First-principles data

1. ZB InP, P–H complex (P_In–H_i), charge +1, C3v symmetry, local vibrational mode: the 3rd highest of 9 found about its light atoms, 2-fold degenerate: r2SCAN (remark: further local modes may be missing) fraction of the mode's kinetic energy localized on the defect's P atom 0.46, fraction of the mode's kinetic energy on one P atom 2.27 Å from the defect P (largest among 3 such atoms) 0.18, fraction of the mode's kinetic energy on one P atom 2.27 Å from the defect P (2nd largest among 3 such atoms) 0.16, mode kinetic energy fraction on the 3rd largest contributor of the 3 P neighbours 2.27 Å from the defect's P 0.16